Task: estimate the HSE06 result for face-centered cubic Ba (after r2SCAN structural relaxation) (remark: this method found a gap on its coarse mesh, which may be false; the lattice has imaginary phonons at 295 K in one or more functionals).
Answer: v_F (Fermi-surface average) 3.57 ×10⁵ m/s

Task: estimate the optB88-vdW//rev-vdW-DF2 result for *Al(CH3)2Cl2 → *Al(CH3)Cl2 + *CH3 on the Al-terminated (100) facet of RuAl (remark: this method puts whole depositions too far uphill).
Answer: ΔE of reaction with adsorbates at infinite separation -0.29 eV

Q: What does ωB97M-V//ωB97X-D3(BJ) give for gaseous CoF(CO) (name: carbonylfluorocobalt) (remark: spin-contaminated)?
A: The contribution of cobalt 3d atomic orbitals to the molecular orbital holding the excess electron in the relaxed anion is 58 %, the contribution of cobalt 4s atomic orbitals to the molecular orbital holding the excess electron in the relaxed anion is 39 % and the RMS radius of the excess-electron orbital in the relaxed anion is 1.4 angstrom.

Q: What does HSE06 ΔSCF on r²SCAN geometries give for an O atom (of a hydroxyl; neighbours In at 2.14 Å (which has 5 O), Zn at 2.46 Å (5 O), In at 2.48 Å (6 O), In at 2.52 Å (6 O); H at 1.012 Å; 1.01 Å from the defect) at interstitial H (charge -1; as a hydroxyl; nearest metals In at 2.6 Å, In at 2.7 Å, In at 2.8 Å, In at 2.9 Å and In at 2.9 Å) in amorphous oxide of In and Zn in the atomic ratio 5:1 (remark: a learned potential made the glass; it may ionize in a larger cell; metals trap two of the electrons, and in HSE06 such forms are almost never as stable as charge +1; includes a lasting rearrangement of the glass; without the cell's charged background, about 0.2 eV higher per unit of positive charge)?
A: The O 1s core-level binding energy shift relative to the O average in the defect-free film is 1.40 eV.

Q: What does HSE06 give for vanadium on the La site in A-La2O3?
A: The minimum V–O interatomic distance in charge state -1 is 2.04 angstrom, the displacement of V from the lattice site in charge state -1 is 0.11 angstrom, the minimum V–O interatomic distance in charge state -2 is 2.08 angstrom, the displacement of V from the lattice site in charge state -2 is 1.08 angstrom, the minimum V–O interatomic distance in charge state -3 is 2.07 angstrom and the displacement of V from the lattice site in charge state -3 is 1.08 angstrom.

Task: estimate the BEEF-vdW on rescaled rev-vdW-DF2 geometries result for one Cl atom filling a single Co vacancy 3.0 Å beneath the Co/Si-terminated (100) facet of CoSi (chlorine relaxes away from the ideal site) (remark: the same calculation in rev-vdW-DF2 missed its lab check on pure metals; the clean slab may be magnetic).
Answer: substitution energy with Cl referenced to HCl(g) − ½ H2(g) and Co to ferromagnetic bulk Co 5.60 eV

Task: estimate the ωB97M-V/SMD//B3LYP-D4 result for the aqueous cleavage of the Si-O bond of SiF3-OSi(NH2)3 (a cluster model of silicon oxynitride) by HF with H3O⁺ (3 further explicit waters, etchant at 1 mol/L, its parts already together, associative path) (remark: this method missed its lab check; in ωB97M-V/SMD it lies below a neighboring minimum, so is no barrier from that side).
Answer: Gibbs free energy change at 25 °C from the isolated reactants to the third transition state (transfer of hydrogen) -50.9 kJ/mol

Q: What does r²SCAN+rVV10 give for a T-phase (P42/nmc) Hf0.5Zr0.5O2 (001) film with 6 layers of metal ions and vacuum on both sides (indices based on a 3.6 × 3.6 × 5.2 Å unit cell, alternating Hf/Zr layers, 1 substitution(s) of 2 F for one O per 26 Å² on each side) (remark: not checked against measurements; the film left that phase as it relaxed, and what it became depends on the search)?
A: The mean metal–ligand bond distance ⟨d⟩ in metal layer 1 numbered from the surface and averaged over the two faces is 2.076 angstrom, the mean metal–ligand bond distance ⟨d⟩ in metal layer 2 numbered from the surface and averaged over the two faces is 2.116 angstrom and the mean metal–ligand bond distance ⟨d⟩ in metal layer 3 numbered from the surface and averaged over the two faces is 2.118 angstrom.